Calculated properties

| Crystal | Space group | Case | Method | Remark | Result |
|---|---|---|---|---|---|
| GaP | - | H(i), total magnetization (μB): 1 for q = 0, 0 for q = -1, metastable minimum for q = 0 | HISS | one charge is never the lowest (negative U); such values missed their lab check | PL FWHM (0 K, electron capture, initial charge 0) 0.14 eV; spectral width of the emission at T = 0 K (h⁺ capture, initial q = -1) 0.17 eV |
| bixbyite In2O3 | Ia-3, no. 206 | H(i)–N(O) pair, total magnetization (μB): 1 for q = +1, 0 for q = 0, metastable minimum for q = +1 | DFT-HSE06 | one charge is never the lowest (negative U); such values missed their lab check | PL FWHM (0 K, electron capture, initial charge +1) 0.49 eV |
| beta-Si3N4 | - | Ti(Si)–C(Si) pair, total magnetization (μB): 0 for q = -2, 1 for q = -3, metastable minimum for q = -3 | DFT-HSE06 | the spin is unsure; such values missed their lab check | spectral width of the emission at T = 0 K (h⁺ capture, initial q = -3) 0.53 eV |
| ordered Hf0.5Zr0.5O2 | Pc, no. 7 | N(O), O site, 2 Hf + 2 Zr neighbours at a mean 2.19 Å, net moment 0 μB at charge +7 and 1 μB at charge +6, metastable form at charge +6 | DD-r2SCAN | it has rearranged away from the named sites; one charge is never the lowest (negative U); an unsure charge correction; a lower structure may be missing; such values missed their lab check | PL FWHM (0 K, electron capture, initial charge +7) 0.46 eV |
| InP | - | In(i), spin state with total moment 0 μB for defect charge +3 and 1 μB for defect charge +2 | DFT-r2SCAN | such values missed their lab check | PL FWHM (0 K, electron capture, initial charge +3) 0.15 eV |
| monoclinic ZrO2 | P21/c | interstitial C, net spin 0 μB at charge +4 and 1 μB at charge +3, in a metastable form at charge +4 | HISS | one charge is never the lowest (negative U); such values missed their lab check | PL FWHM (0 K, electron capture, initial charge +4) 0.53 eV |
| 4H-SiC | P63mc, no. 186 | Cl(C)–C(Si) pair, h site of C, k site of Si, net magnetization 1 μB in the +2 charge state and 0 μB in the +1 charge state, +2 charge state in a metastable structure | DFT-r2SCAN | such values missed their lab check | PL FWHM (0 K, electron capture, initial charge +2) 0.32 eV; spectral width of the emission at T = 0 K (h⁺ capture, initial q = +1) 0.56 eV |
| α-Al2O3 | - | H(i)–F(O) pair, total magnetization (μB): 1 for q = -1, 0 for q = -2, metastable minimum for q = -1 | DD-r2SCAN | one charge is never the lowest (negative U); it has rearranged away from the named sites; such values missed their lab check | spectral width of the emission at T = 0 K (h⁺ capture, initial q = -2) 0.78 eV |
| HfO2 | Pca21, no. 29 | W(Hf), spin state with total moment 1 μB for defect charge +1 and 2 μB for defect charge 0 | DFT-r2SCAN | such values missed their lab check | PL FWHM (0 K, electron capture, initial charge +1) 0.52 eV; spectral width of the emission at T = 0 K (h⁺ capture, initial q = 0) 0.51 eV |
| C-type Y2O3 | - | Fe(Y), Y site with 6 O ligands, mean bond length 2.28 Å, net spin moment 4 μB when the charge is -1 and 3 μB when it is -2, metastable geometry at charge -1 | DFT-HSE06 | the host also self-traps holes; such values missed their lab check | spectral width of the emission at T = 0 K (h⁺ capture, initial q = -2) 0.52 eV |
| Si | - | Te(Si)–B(Si) pair, spin state with total moment 0 μB for defect charge +1 and 1 μB for defect charge 0 | DFT-HSE06 | depends on the cell's size; such values missed their lab check | spectral width of the emission at T = 0 K (h⁺ capture, initial q = 0) 0.07 eV |
| MgO | Fm-3m | N on O's site, net spin 2 μB at charge +1 and 1 μB at charge 0 | DD-r2SCAN | such values missed their lab check | PL FWHM (0 K, electron capture, initial charge +1) 0.72 eV; spectral width of the emission at T = 0 K (h⁺ capture, initial q = 0) 0.66 eV |
| beta-Ga2O3 | - | Se(O), O site, CN = 3 (Ga), d_avg = 1.91 Å, M = 1 μB (q = +3), 0 μB (q = +2) | DFT-HSE06 | one charge is never the lowest (negative U); such values missed their lab check | PL FWHM (0 K, electron capture, initial charge +3) 0.53 eV |
| AlN | - | Al(N), total magnetization (μB): 1 for q = +3, 0 for q = +2, metastable minimum for q = +2 | DFT-HSE06 | one charge is never the lowest (negative U); such values missed their lab check | PL FWHM (0 K, electron capture, initial charge +3) 0.52 eV; spectral width of the emission at T = 0 K (h⁺ capture, initial q = +2) 0.52 eV |
| c-BN | - | N(i), spin state with total moment 1 μB for defect charge 0 and 0 μB for defect charge -1 | DFT-HSE06 | such values missed their lab check | PL FWHM (0 K, electron capture, initial charge 0) 0.69 eV |
| ZnGaInO4 | P2/m, no. 10 | V(Ga)–Zn(Ga) pair, no cation disorder, net spin moment per supercell 1 μB in charge state -1 and 0 μB in charge state -2 | HISS | one charge is never the lowest (negative U); the spin is unsure; the pair isn't bound at some charges; such values missed their lab check | spectral width of the emission at T = 0 K (h⁺ capture, initial q = -2) 0.49 eV |